Task: estimate the detailed balance with unit sticking on optB88-vdW//rev-vdW-DF2 result for C2H4 adsorbed on Si-terminated ZrSi2(021) (axes c < a < b) (remark: the same calculation in rev-vdW-DF2 missed its lab check on binding energies).
Answer: log10 of the rate constant for desorption in s⁻¹ at 200 °C 4.9, log10 of the rate constant for desorption in s⁻¹ at 300 °C 7.0 and log10 of the rate constant for desorption in s⁻¹ at 400 °C 8.4

Task: estimate the detailed balance with unit sticking on rev-vdW-DF2 result for Co(iPr-amd)2 adsorbed on Al/Co-terminated CoAl(110) (iPr-amd: N,N'-diisopropylacetamidinate) (remark: this method missed its lab check on binding energies; the program warned about an electronic state).
Answer: log10 of the rate constant for desorption in s⁻¹ at 200 °C -8.0, log10 of the rate constant for desorption in s⁻¹ at 300 °C -2.9 and log10 of the rate constant for desorption in s⁻¹ at 400 °C 0.6

Q: What does detailed balance with unit sticking on RPBE//rev-vdW-DF2 give for the HI adsorbate on the Si termination of HfSi(210) (axis convention b < c < a) (remark: the same calculation in rev-vdW-DF2 missed its lab check on binding energies)?
A: The log10 of the rate constant for desorption in s⁻¹ at 200 °C is 12.5, the log10 of the rate constant for desorption in s⁻¹ at 300 °C is 12.9 and the log10 of the rate constant for desorption in s⁻¹ at 400 °C is 13.1.

Q: What does detailed balance with unit sticking on rev-vdW-DF2 give for NH3 adsorbed on the Ni/Si-terminated NiSi(111) surface (remark: this method missed its lab check on binding energies)?
A: The log10 of the rate constant for desorption in s⁻¹ at 200 °C is 4.2, the log10 of the rate constant for desorption in s⁻¹ at 300 °C is 6.1 and the log10 of the rate constant for desorption in s⁻¹ at 400 °C is 7.5.

Q: What does detailed balance with unit sticking on r²SCAN+rVV10//rev-vdW-DF2 give for CH3CCH adsorbed on Al-terminated Al3Ta(110) (remark: the same calculation in rev-vdW-DF2 missed its lab check on binding energies)?
A: The log10 of the rate constant for desorption in s⁻¹ at 200 °C is -0.7, the log10 of the rate constant for desorption in s⁻¹ at 300 °C is 2.4 and the log10 of the rate constant for desorption in s⁻¹ at 400 °C is 4.6.

Task: estimate the detailed balance with unit sticking on rev-vdW-DF2 result for adsorbed CH3NH2 on the Si-terminated (011) facet of PtSi (axes chosen so that b < a < c) (remark: this method missed its lab check on binding energies).
Answer: log10 of the rate constant for desorption in s⁻¹ at 200 °C 1.8, log10 of the rate constant for desorption in s⁻¹ at 300 °C 4.3 and log10 of the rate constant for desorption in s⁻¹ at 400 °C 6.1

Q: What does detailed balance with unit sticking on r²SCAN+rVV10//rev-vdW-DF2 give for SiH2F2 adsorbed on Mo(111) (remark: the same calculation in rev-vdW-DF2 missed its lab check on binding energies; some starts fell apart, so it may be short-lived)?
A: The log10 of the rate constant for desorption in s⁻¹ at 200 °C is -2.0, the log10 of the rate constant for desorption in s⁻¹ at 300 °C is 1.2 and the log10 of the rate constant for desorption in s⁻¹ at 400 °C is 3.4.

Task: estimate the detailed balance with unit sticking on rev-vdW-DF2 result for H2O adsorbed on the (110) facet of Mo3Si with Si as the terminating layer (remark: this method missed its lab check on binding energies).
Answer: log10 of the rate constant for desorption in s⁻¹ at 200 °C 9.9, log10 of the rate constant for desorption in s⁻¹ at 300 °C 10.8 and log10 of the rate constant for desorption in s⁻¹ at 400 °C 11.4

Q: What does detailed balance with unit sticking on rev-vdW-DF2 give for AlHF2 adsorbed on the (100) facet of RuAl with Al as the terminating layer (remark: this method missed its lab check on binding energies)?
A: The log10 of the rate constant for desorption in s⁻¹ at 200 °C is -7.5, the log10 of the rate constant for desorption in s⁻¹ at 300 °C is -3.1 and the log10 of the rate constant for desorption in s⁻¹ at 400 °C is -0.1.

Task: estimate the detailed balance with unit sticking on r²SCAN+rVV10//rev-vdW-DF2 result for adsorbed SiF3N(CH3)2 on Si–Ti-terminated C54-TiSi2(131) (lattice constants ordered a < b < c) (remark: the same calculation in rev-vdW-DF2 missed its lab check on binding energies).
Answer: log10 of the rate constant for desorption in s⁻¹ at 200 °C 5.8, log10 of the rate constant for desorption in s⁻¹ at 300 °C 7.9 and log10 of the rate constant for desorption in s⁻¹ at 400 °C 9.3

Task: estimate the detailed balance with unit sticking on r²SCAN+rVV10//rev-vdW-DF2 result for CH3I adsorbed on W(110) (remark: the same calculation in rev-vdW-DF2 missed its lab check on binding energies).
Answer: log10 of the rate constant for desorption in s⁻¹ at 200 °C 0.7, log10 of the rate constant for desorption in s⁻¹ at 300 °C 3.1 and log10 of the rate constant for desorption in s⁻¹ at 400 °C 4.9

Task: estimate the detailed balance with unit sticking on r²SCAN+rVV10//rev-vdW-DF2 result for CH3CCH adsorbed on Rh(111) (remark: the same calculation in rev-vdW-DF2 missed its lab check on binding energies; the slab's lower magnetic state isn't used).
Answer: log10 of the rate constant for desorption in s⁻¹ at 200 °C -15.5, log10 of the rate constant for desorption in s⁻¹ at 300 °C -9.8 and log10 of the rate constant for desorption in s⁻¹ at 400 °C -5.8

Task: estimate the detailed balance with unit sticking on rev-vdW-DF2 result for SiClI3 adsorbed on the (110) facet of Mo5Si3 with Si as the terminating layer (remark: this method missed its lab check on binding energies; some starts fell apart, so it may be short-lived).
Answer: log10 of the rate constant for desorption in s⁻¹ at 200 °C -8.4, log10 of the rate constant for desorption in s⁻¹ at 300 °C -3.9 and log10 of the rate constant for desorption in s⁻¹ at 400 °C -0.8

Q: What does detailed balance with unit sticking on optB88-vdW//rev-vdW-DF2 give for AlCl3 adsorbed on the Al/Ir-terminated IrAl(110) surface (remark: the same calculation in rev-vdW-DF2 missed its lab check on binding energies)?
A: The log10 of the rate constant for desorption in s⁻¹ at 200 °C is -4.7, the log10 of the rate constant for desorption in s⁻¹ at 300 °C is -1.1 and the log10 of the rate constant for desorption in s⁻¹ at 400 °C is 1.5.

Q: What does detailed balance with unit sticking on RPBE//rev-vdW-DF2 give for CHCOH on the (10-15) surface of ruthenium (remark: the same calculation in rev-vdW-DF2 missed its lab check on binding energies)?
A: The log10 of the rate constant for desorption in s⁻¹ at 200 °C is -12.4, the log10 of the rate constant for desorption in s⁻¹ at 300 °C is -7.1 and the log10 of the rate constant for desorption in s⁻¹ at 400 °C is -3.4.

Task: estimate the detailed balance with unit sticking on r²SCAN+rVV10//rev-vdW-DF2 result for Si-terminated hexagonal MoSi2(10-11) with adsorbed CH3CHCH2 (remark: the same calculation in rev-vdW-DF2 missed its lab check on binding energies).
Answer: log10 of the rate constant for desorption in s⁻¹ at 200 °C 1.2, log10 of the rate constant for desorption in s⁻¹ at 300 °C 4.1 and log10 of the rate constant for desorption in s⁻¹ at 400 °C 6.1

Q: What does detailed balance with unit sticking on r²SCAN+rVV10//rev-vdW-DF2 give for Si(CH3)3(OCH(CH2N(CH3)2)(CH3)) adsorbed on Ni(111) (remark: the same calculation in rev-vdW-DF2 missed its lab check on binding energies)?
A: The log10 of the rate constant for desorption in s⁻¹ at 200 °C is 1.1, the log10 of the rate constant for desorption in s⁻¹ at 300 °C is 4.2 and the log10 of the rate constant for desorption in s⁻¹ at 400 °C is 6.4.

Task: estimate the detailed balance with unit sticking on optB88-vdW//rev-vdW-DF2 result for ScI3 adsorbed on the Al/Sc-terminated Al3Sc(111) surface (remark: the same calculation in rev-vdW-DF2 missed its lab check on binding energies).
Answer: log10 of the rate constant for desorption in s⁻¹ at 200 °C -20.2, log10 of the rate constant for desorption in s⁻¹ at 300 °C -13.7 and log10 of the rate constant for desorption in s⁻¹ at 400 °C -9.1

Task: estimate the detailed balance with unit sticking on r²SCAN+rVV10//rev-vdW-DF2 result for SiI4 adsorbed on the (111) facet of CoSi2 with Si as the terminating layer (remark: the same calculation in rev-vdW-DF2 missed its lab check on binding energies).
Answer: log10 of the rate constant for desorption in s⁻¹ at 200 °C 10.2, log10 of the rate constant for desorption in s⁻¹ at 300 °C 11.3 and log10 of the rate constant for desorption in s⁻¹ at 400 °C 12.0

Q: What does detailed balance with unit sticking on optB88-vdW//rev-vdW-DF2 give for adsorbed SiClI3 on the Si-terminated (011) facet of IrSi (axes chosen so that b < a < c) (remark: the same calculation in rev-vdW-DF2 missed its lab check on binding energies; some starts fell apart, so it may be short-lived)?
A: The log10 of the rate constant for desorption in s⁻¹ at 200 °C is 7.4, the log10 of the rate constant for desorption in s⁻¹ at 300 °C is 9.0 and the log10 of the rate constant for desorption in s⁻¹ at 400 °C is 10.1.

Q: What does detailed balance with unit sticking on rev-vdW-DF2 give for TaBr4 adsorbed on N-terminated ε-TaN(10-11) (remark: this method missed its lab check on binding energies; some starts fell apart, so it may be short-lived)?
A: The log10 of the rate constant for desorption in s⁻¹ at 200 °C is -38.5, the log10 of the rate constant for desorption in s⁻¹ at 300 °C is -28.6 and the log10 of the rate constant for desorption in s⁻¹ at 400 °C is -21.6.

Task: estimate the detailed balance with unit sticking on rev-vdW-DF2 result for AlH2(dmap) adsorbed on Al-terminated θ-CuAl2(001) (dmap: 1-dimethylamino-2-propoxide) (remark: this method missed its lab check on binding energies).
Answer: log10 of the rate constant for desorption in s⁻¹ at 200 °C -4.3, log10 of the rate constant for desorption in s⁻¹ at 300 °C -0.3 and log10 of the rate constant for desorption in s⁻¹ at 400 °C 2.5

Task: estimate the detailed balance with unit sticking on r²SCAN+rVV10//rev-vdW-DF2 result for Al(CH3)2F adsorbed on Al/Ni-terminated NiAl(110) (remark: the same calculation in rev-vdW-DF2 missed its lab check on binding energies).
Answer: log10 of the rate constant for desorption in s⁻¹ at 200 °C 2.4, log10 of the rate constant for desorption in s⁻¹ at 300 °C 5.0 and log10 of the rate constant for desorption in s⁻¹ at 400 °C 6.8

Q: What does detailed balance with unit sticking on RPBE//rev-vdW-DF2 give for HN(CH3)2 on β-Mo2N(001) with both Mo and N atoms in the terminating layer (remark: the same calculation in rev-vdW-DF2 missed its lab check on binding energies)?
A: The log10 of the rate constant for desorption in s⁻¹ at 200 °C is 12.3, the log10 of the rate constant for desorption in s⁻¹ at 300 °C is 13.1 and the log10 of the rate constant for desorption in s⁻¹ at 400 °C is 13.6.